First-principles data

P-doped Σ7 (321)[-111] symmetric tilt grain boundary in fcc Rh, one solute atom per 0.81 nm²
functional: RPBE
remark: the same calculation in r2SCAN missed its lab check
E_seg,min (from a bulk Rh substitutional site, negative if bound): -1.65 eV